Calculated properties

r2SCAN+rVV10 gives Cu5Ge (space group R32) a density of 9.11 g/cm³, an energy above competing phases of 0 meV/atom, a cohesive energy of 4.12 eV/atom and a states at Fermi level of 0.29 per eV per atom.
r2SCAN+rVV10 gives ε-gallium(II) selenide a density of 5.03 g/cm³, an energy above competing phases of -90 meV/atom and a cohesive energy of 3.54 eV/atom. Experimentally, GaSe (hexagonal, layered) has a density of 5.03 g/cm³.
r2SCAN+rVV10 gives SrCa(O2)2 (space group C2/m) a density of 3.95 g/cm³, an energy above competing phases of 39 meV/atom and a cohesive energy of 4.75 eV/atom.
r2SCAN+rVV10 predicts that Y3GaC3 (space group Pmma) has a density of 5.03 g/cm³, an energy above competing phases of 8 meV/atom, a cohesive energy of 6.16 eV/atom and a states at Fermi level of 0.30 per eV per atom.